Hf5 S8 Se2, neutral selenium monovacancy (VSe) in a sheet, 30-atom simulation cell by HSE (remark: doubtful) → work function Φ 4.75 eV
Mn3Ge (P63/mmc), (10-11) surface, 9.0 Å film by r²SCAN (remark: doubtful) → work function Φ 3.93 eV
Heusler HfNi2Al (Fm-3m), (1 1 0) face, 10.6 Å thick layer by HSE → work function Φ 4.09 eV
Al1 Pt1 Sr2 (R3m), (11-20) face, 6.5 Å thick layer by HSE → work function Φ 2.83 eV
Au4Ag (C2/m), (110) surface, 6.9 Å film by r²SCAN+SOC → work function Φ 5.05 eV
S1 Ti1 (P6_3/mmc), (11-20) face, 4.8 Å thick layer by AM05 → work function Φ 3.66 eV
C1 Nb2 Se2 (R-3m), free-standing 2D crystal, 3-layer by MGGAC (remark: doubtful: the differences between the cells may be largely numerical noise or rounding) → work function Φ 5.50 eV
Al1 In4 P4 Sb1 (I-4m2), (1 0 0) face, 6.3 Å thick layer by MS0 (remark: doubtful) → work function Φ 4.68 eV
Mo1 Ta2 W1 (P4mm), (1 1 0) face, 6.8 Å thick layer by v2-sregTM → work function Φ 4.80 eV
Au2Zn2Al, (010) film, about 14 Å thick (on the ordered crystal's own axes) by GGA-PBEsol → work function Φ 4.50 eV
Sr2 Zn3 (Cmce), (1 1 0) face, 7.4 Å thick layer by HSE → work function Φ 2.67 eV
L12 Pd3Sn (Pm-3m), (3 1 1) face, 4.8 Å thick layer by EV93 → work function Φ 4.04 eV
Sb1 Sc5 Se5 (C2/m), (1 0 0) face, 17.3 Å thick layer by GGA-PBEsol → work function Φ 3.78 eV
Cu3Au-type Pt3In, (3 1 1) face, 3.6 Å thick layer by r²SCAN → work function Φ 4.81 eV
Hg1 Tm1 (Pm-3m), (1 1 0) face, 5.2 Å thick layer by GGA-PBEsol → work function Φ 3.35 eV
MgRh2, (10-10) film, about 13 Å thick, with Cd for the outermost Mg by vdW-DF-C09 → work function Φ 4.37 eV